formula; case; theory; remark; mean ICOHP of the intact O–Y back bonds before modification, for surface O bonded to 1 H of the added atoms [eV]; mean ICOHP of remaining oxygen–yttrium back bonds after the modification at surface O attached to 1 added H [eV]
HCl-adsorbed bixbyite Y2O3(111) (6.2 HCl/nm², initially bare); 1.94 nm² cell; r2SCAN+rVV10; "a rebuilt layer, which a real surface needn't reach; from a provisional projection"; -4.45; -2.86